Computed values

Task: estimate the DFT-r2SCAN result for an O atom (bonded to 1 In and 2 Ga; 2.83 Å from the defect) (the lower in shift of 2 such) at interstitial H (charge -1; as H on metal; nearest metals Ga at 1.6 Å, Zn at 2.7 Å, Ga at 3.1 Å, Ga at 3.2 Å and Zn at 3.3 Å) in amorphous mixed oxide of indium, gallium and zinc in the atomic proportions 1:4:1 (remark: not checked against measurements; a learned potential made the glass; usually not the lowest form at this charge; without the cell's charged background, about 0.2 eV higher per unit of positive charge; with the core hole its sign may differ).
Answer: initial-state O 1s binding-energy shift (relative to its element's mean in the defect-free film) -0.27 eV and initial-state O 1s binding-energy shift (relative to the same atom without the defect) 0.01 eV